With rev-vdW-DF2, we obtain for adsorbed HBr on the Al-terminated γ-phase TiAl(110) slab with a preadsorbed Br coverage of 7.3 nm⁻² (surface cell area 1.37 nm²) (remark: the surface itself rearranges; an adsorbed state may be short-lived; the layer has a lower arrangement that the search missed; may include a further rebuilding of the surface) a shortest adsorbate-to-substrate Br–Al bond distance of 2.67 Å and a bromine–hydrogen bond length in the adsorbate of 1.54 Å.